Q: What does DFT-PBEsol give for Al6 Co1 Cu4 Ru1 [#10]?
A: The electronic density of states near the Fermi level (within about 0.4 eV) is 0.432 states/eV per atom.

Q: What does DFT-PBE give for ZrNb2TaSi8 [C222] (+1.2% biaxial strain in the (001) plane)?
A: The electronic density of states near the Fermi level (within about 0.4 eV) is 0.317 states/eV per atom, the E(ε) − E(0) is 5.564 meV atom⁻¹ and the average in-plane normal stress (+ tensile, − compressive) is 4.959 GPa.